Q: What does r²SCAN give for the (1 0 0) facet of Ge2LaPdSi (I4mm) (8.9 Å slab)?
A: The mean nearest-neighbour (NN) spacing is 2.599 Å, the film thickness measured between the outermost atomic centers is 6.911 Å and the minimum atomic pair distance r_min is 2.379 Å.

Q: What does GGA-PBEsol give for Cl4Cu2KTl (I222)?
A: The effective mass of electrons is 5.41 m_e.

Task: estimate the r²SCAN result for a neutral Ti antisite on the Ru site (Ti_Ru) in CuRu2Ti3 (P4/mmm) (calculated in a cell of 24 atoms).
Answer: density of states within about 0.4 eV of the Fermi energy 0.859 states/eV per atom

Task: estimate the GGA-PBEsol result for a substitutional N impurity at the O site (N_O) (site 2 of 2) in LiO3Ru (C2/m) (with 5.56% nitrogen).
Answer: unit-cell edge length a 4.959 Å, lattice parameter b 8.649 Å, c-axis length 4.954 Å and volumetric strain based on volume per atom 1.841 %

Q: What does r2SCAN+rVV10 give for a sheet of Ag2HfCl6 (P-31m) (1 layer)?
A: The E_vac − E_VBM is 7.06 eV.

Task: estimate the r²SCAN result for a neutral Ca vacancy (V_Ca) in Al2AuCaPt (P4/nmm) (calculated in a cell of 30 atoms).
Answer: avg. 1NN radial relaxation around the defect (+ outward, − inward) -0.021 Å and maximum displacement of a host atom from its unrelaxed position 0.098 Å

Q: What does r²SCAN give for the (110) surface of Mg2AuSn (P4/mmm) (6.9 Å film)?
A: The workfunction is 4.13 eV.

Q: What does r²SCAN give for a substitutional Hg impurity at the Al site (Hg_Al) in AlCuPt2 (P4/mmm) (1 out of 8)?
A: The unit-cell edge length a is 3.984 Å, the c-axis length is 3.526 Å, the mean distance between the dopant and its 12 nearest neighbours is 2.781 Å and the volumetric strain based on volume per atom is 1.770 %.

Task: estimate the r²SCAN result for BiMg15 (P-6m2).
Answer: density of states within about 0.4 eV of the Fermi energy 0.404 states/eV per atom

Q: What does HSE06 give for the (1 0 0) facet of In5Ti2 (P4/mbm) (5.0 Å slab)?
A: The density of states within about 0.2 eV of the Fermi energy is 0.957 states/eV per atom.

Q: What does r2SCAN+SOC give for the (11-20) surface of SrCuP (P-6m2) (14.1 Å film)?
A: The density of states within about 0.2 eV of the Fermi energy is 0.080 states/eV per atom.

Task: estimate the HSE06 result for the (1 0 0) facet of AuLa2Rh2 (P4/mbm) (11.1 Å slab).
Answer: workfunction 2.69 eV

Q: What does WC give for a substitutional Hf impurity at the Y site (Hf_Y) (site 2 of 2) in O4Y2Zn (C2/m) (1 out of 8) (remark: doubtful: it includes the strain energy of another functional's geometry)?
A: The ΔE_sub is 0.84 eV.

Q: What does LDA give for AsCuGeS (R3m)?
A: The density of states within about 0.2 eV of the Fermi energy is 0.071 states/eV per atom.

Task: estimate the GGA-PBEsol result for OTi2Zn (Cmcm).
Answer: θD from elastic constants 532.0 K

Task: estimate the r2SCAN+D3(BJ) result for ordered Hf0.5Zr0.5STe (C2/m).
Answer: volume per atom 27.5 A^3/atom

Task: estimate the MACE-MPA-0 (machine-learned potential) result for a substitutional Si impurity at the S site (Si_S) (site 6 of 8) in SZn (P3m1) (1 out of 24).
Answer: ΔE_sub 3.97 eV

Q: What does PBEsol+DMFT give for Ti4CuGaN2 (P-6m2)?
A: The highest long-lived on-site d-electron moment in the paramagnetic (PM) phase is 0.116 Bohr magnetons and the instantaneous d-shell moment (maximum over sites) is 1.551 Bohr magnetons.

Q: What does SevenNet-l3i5 (machine-learned potential) give for Co3Ni (I4/mmm)?
A: The G_Hill is 86.35 GPa, the VRH-averaged elastic modulus E is 225.0 GPa, the elastic stiffness c11 is 239.6 GPa, the elastic stiffness c12 is 176.6 GPa, the elastic stiffness c13 is 154.4 GPa and the elastic stiffness c33 is 264.1 GPa.

Q: What does HISS give for the (11-20) facet of Ba2GaPt (R3m) (6.7 Å slab) (remark: doubtful: it includes the strain energy of another functional's geometry)?
A: The surface energy γ is 0.50 J m⁻².

Task: estimate the GGA-PBEsol result for Cl2Cs2F2Pb (I4/mmm).
Answer: lowest zone-centre optic mode frequency (negative when imaginary) 36.33 cm-1

Q: What does r²SCAN give for a film with its surfaces parallel to the (0001) planes of CoMn3 (film thickness ~8 Å)?
A: The theoretical band-gap energy is 0.00 eV.

Task: estimate the vdW-DF result for a substitutional Sb impurity at the Se site (Sb_Se) (site 3 of 3) in ordered NbWS2.5Se1.5 (P1) (1 out of 6).
Answer: density of states within about 0.4 eV of the Fermi energy 0.574 states/eV per atom

Q: What does DSH give for a neutral Cl vacancy (V_Cl) in BiCl6Cu2K (P-1) (calculated in a cell of 30 atoms)?
A: The theoretical largest eigenvalue gap in the neighborhood of the Fermi level is 3.104 eV, the theoretical energy of the lowest unoccupied state relative to the highest occupied state is 3.104 eV, the total magnetic moment per cell is 1 Bohr magnetons and the maximum atom-resolved spin moment is 0.410 Bohr magnetons.